Computed values

With r2SCAN on HSE06 geometries, we obtain for Ca_Sn in tetragonal rutile tin dioxide (charge +1, spin 3/2, about Cs symmetry, nucleus: Sn with 6 O at 1.99 to 2.15 Å, 2.15 Å from the atom with the most spin) (remark: the ground state is unsure; the isotropic part lacks core polarization) an isotropic ¹¹⁹Sn hyperfine coupling constant A_iso of 50.2 MHz and an anisotropic ¹¹⁹Sn hyperfine coupling constant b (A∥ = a + 2b) of 1.59 MHz.